First-principles data

At the HSE06+D3(BJ) level, an O vacancy near the interface of amorphous Al2O3 on SnO(001) (6.0 Å into the amorphous Al2O3 from interface 1, total charge 0, reaction: the O vacancy + H2 → 2 H on its cations) (remark: one path at one site in one model; not checked against measurements) shows an initial-state energy on the reaction path, measured from the bare neutral site and isolated H2 of 0.12 eV, an apparent activation energy relative to the separated neutral site and gas-phase H2 of 0.61 eV and a relative energy of the final state (zero: separated neutral site and H2 gas molecule) of -1.40 eV.

At the HISS level, a near-interface oxygen vacancy in the Al2O3/As-terminated In0.5Ga0.5As(001) stack (5.2 Å into the amorphous Al2O3 from interface 1, the upper As-terminated (001) face of In0.5Ga0.5As against Al2O3, total charge 0, reaction: the O vacancy + H2 → 2 H on its cations) (remark: one path at one site in one model; not checked against measurements) shows an initial-state energy on the reaction path, measured from the bare neutral site and isolated H2 of 0.57 eV, an apparent activation energy relative to the separated neutral site and gas-phase H2 of 1.00 eV and a relative energy of the final state (zero: separated neutral site and H2 gas molecule) of -1.06 eV.

According to DFT-r2SCAN, V_O near the interfaces of SiO2 on polar-terminated Al0.25Ga0.75N (5.9 Å into the amorphous SiO2 from interface 1, the metal face, (0001), of Al0.25Ga0.75N against SiO2, total charge 0, reaction: among the atoms of Si-Si + H2, a step that breaks H-H and forms Si-H and Si-H) (remark: one path at one site in one model; may include a change elsewhere in the stack; the reactants have a lower arrangement; not checked against measurements) has an initial-state energy on the reaction path, measured from the bare neutral site and isolated H2 of 0.19 eV.

According to r2SCAN+rVV10, an O vacancy near the interface of a HfO2 and SiO2 bilayer on Si(110), HfO2 outermost (0.4 Å into the amorphous SiO2 from interface 3, the second interface of SiO2 with HfO2, total charge 0, reaction: Si-Si + H2 → Si-H + H-Si) (remark: one path at one site in one model; the reactants have a lower arrangement; not checked against measurements) has an initial-state energy on the reaction path, measured from the bare neutral site and isolated H2 of 0.18 eV.